{"compound": "AgYOS", "space_group": "Pmm2, No. 25", "method": "DFT (PBEsol)", "remark": "doubtful", "mean clamped-ion dielectric constant": 7.253, "mean long-wavelength refractive index": 2.693}